First-principles data

At the r2SCAN+rVV10 level, the reaction P-O + HCl → P-Cl + H-O of one molecule with one P-O bond in P-doped amorphous SiO2 (PSG) with eight Si atoms for every P atom (simulation cell Si$_{32}$P$_4$O$_{74}$) (in the product state for a representative 1.56 Å P–O bond, attacked P coordinated by 4 O, leaving O by 1 P and 1 Si at 144° to the bond) (remark: the glass is a bond-switching model) shows a Bader charge on P at the site of attack of 3.56 e, a net Bader charge on the departing O of -1.47 e, a Bader charge on the Cl atom of the molecule of -0.63 e and a QTAIM charge of the transferred H atom of 0.67 e.